DFT results

HSE06 gives the Mn–Be complex (Mn<sub>Ga</sub>–Be<sub>Ga</sub>) in wurtzite GaN in P6<sub>3</sub>mc, #186 (energetically preferred configuration in each charge state) (remark: its two charges lie on unlike sites or axes; it may have changed its form; not checked against measurements) a transition level above the valence band top at -2% biaxial strain in the (001) plane (0/-1) of 1.513 eV.